First-principles data

According to DD-PBE0 on HSE06 geometries, a substitutional W impurity at the Hf site adjacent to the O self-interstitial (W<sub>Hf</sub>–O<sub>i</sub>) in monoclinic hafnium(IV) oxide (q = -1, S = 1/2, approximately C1 symmetry) has a N↑ − N↓ summed over all Hf atoms of 0.02 electrons, a N↑ − N↓ summed over all O atoms of 0.21 electrons and a N↑ − N↓ summed over all W atoms of 0.77 electrons.